Calculated properties

r²SCAN run on wurtz-stannite Li2CdGeO4 finished: density = 4.70 g/cm³, energy above competing phases = -23 meV/atom, cohesive energy = 4.37 eV/atom
GGA-PBE run on NiTeSe (P3m1, #156) finished: density = 7.09 g/cm³, energy above competing phases = 0 meV/atom, cohesive energy = 3.51 eV/atom, states at Fermi level = 0.45 per eV per atom; vs lab value: NiTeSe (kitkaite, P-3m1): density 7.19 g/cm³ (from lattice constants, X-ray)